Simulation summary

crystal	space group	system	method	remark	result
InGaZnO4	P2/m	Sn on Ga's site next to Zn on Ga's site, Ga and Zn ordered in rows, charge 0, atom: O with 3 Zn at 1.99 to 2.05 Å and 1 Sn at 2.07 Å, 2.0 Å from the defect	PBEsol ΔSCF on r2SCAN geometries	such values missed their lab check	O 1s binding energy shift with respect to the corresponding site in the pristine bulk 0.13 eV; O 1s core-level shift with respect to the site-averaged pristine bulk value 0.23 eV
α-quartz SiO2	P3221	Ge on Si's site next to P on Si's site, charge +1, atom: O with 1 P at 1.53 Å and 1 Ge at 1.80 Å, 1.5 Å from the defect	PBEsol ΔSCF on r2SCAN geometries	such values missed their lab check	ΔEB(O 1s) relative to the perfect crystal 2.08 eV